First-principles data

When ordered Cs₁.₅Rb₀.₅OsO₄ (P-3m1) is calculated with DFT (r2SCAN), the main component V_zz of the EFG tensor at Os is -2.08 ×10²¹ V/m² and the EFG asymmetry parameter η at the Os site is 0.01.
When YbAl₃CmO₇ (Cmm2) is calculated with DFT (r2SCAN), the occupation n_4f per Yb atom is 13.8.
When CuAu6Zn8 (R-3) is calculated with DFT (r2SCAN), the main component V_zz of the EFG tensor at Au is -5.59 ×10²¹ V/m² and the EFG asymmetry parameter η at the Au site is 0.46.
We ran r²SCAN with HSE06 band edges on interstitial ruthenium (Ruᵢ) in m-ZrO₂ (remark: further charges may be stable) and found that its (+1/+2) double donor level above the valence band is 2.73 eV and its (+1/+2) double donor level below the conduction band is 2.48 eV.
We ran r²SCAN+rVV10 on Ba₄AuBiI₂ (P2/m) and found that its distance to the convex hull is 48 meV atom⁻¹, its cohesive energy per atom is 3.62 eV atom⁻¹, its total density of states (TDOS) at E_F is 0.37 per eV per atom, its bare Sommerfeld coefficient is 7.04 mJ/(mol K²), its crystallographic density D_x is 5.76 g/cc and its formation energy E_f calculated with spin–orbit coupling (SOC) is -1.340 eV atom⁻¹.
We ran r²SCAN+rVV10 shifted to the HSE06 gap on K3BiNp2Se6 (C2/m) and found that its lowest photon energy with direct absorption coefficient α_dir ≥ 10 μm⁻¹ is 2.89 eV.
We ran hybrid DFT (HSE06) on NdBi(PO4)2 (I-4m2) (remark: 4f levels left out) and found that its calculated band gap including spin-orbit coupling is 4.88 eV and its calculated smallest direct gap including spin–orbit coupling (SOC) is 4.91 eV.
We ran r²SCAN+SOC on MoMnCo₆ (Pmm2) and found that its magnetic anisotropy constant K is 0.082 MJ/m³ and its magneto-crystalline anisotropy energy E_MCA is 0.0068 meV per magnetic atom.